Simulation summary

r2SCAN predicts that a (10-11)-oriented surface of In3Ti4 (space group P6_3/m) (7.8 Å thick) has an E_vac − E_F of 4.0 eV.

optB88-vdW gives a (1 0 0)-oriented surface of Cu8Fe (space group I4/mmm) (7.6 Å thick) (remark: not the ground state) an E_vac − E_F of 4.4 eV.

PBEsol gives a (100) film of Mo2WTa3 (film thickness ~9 Å, plane indexed on the ordered lattice, Ru replacing the outermost Mo atoms) an E_vac − E_F of 4.7 eV.

LDA gives a (100) film of HfScMg (approximately 8 Å thick, with Zn on the outermost Mg sites) an E_vac − E_F of 3.1 eV.